| compound | space group | case | method | volume [Å³ per atom] |
|---|---|---|---|---|
| NbW2Mo4 | C2/m, #12 | +0.8% uniaxial strain along [001] | DFT (PBEsol) | 15.8 |